First-principles data

CaCuSn in Imm2, #44, relaxed using the r2SCAN functional, a the shortest axis and b the longest / r²SCAN + Boltzmann transport with a constant relaxation time (remark: this method missed its lab check on Hall coefficients for a constant mean free path; so anisotropic that a polycrystal's value can lie far from the mean) / ordinary R<sub>H</sub> at 295 K (H ∥ a, low-field limit, negative if electron-like): 5.02 ×10⁻¹⁰ m³/C / ordinary R<sub>H</sub> (B ∥ b, B → 0, 295 K): 13.4 ×10⁻¹⁰ m³/C / ordinary part of the weak-field Hall coefficient at 295 K for H//c (R<sub>H</sub> < 0 if electron-like): 5.83 ×10⁻¹⁰ m³/C / orientation-averaged normal Hall coefficient at 295 K (low field, negative for n-type conduction): 8.07 ×10⁻¹⁰ m³/C
Co2PdTa4Se12 in C2/m, r2SCAN structure, axes b < a < c / r²SCAN + Boltzmann transport with a constant relaxation time (remark: this method missed its lab check on Hall coefficients for a constant mean free path; without dispersion, so weakly bound layers or chains may lie too far apart; its Fermi surface is small, so slight doping could change this greatly; may not be converged; so anisotropic that a polycrystal's value can lie far from the mean; numerically unsure, as it hardly conducts in one direction) / orientation-averaged normal Hall coefficient at 295 K (low field, negative for n-type conduction): -217 ×10⁻¹⁰ m³/C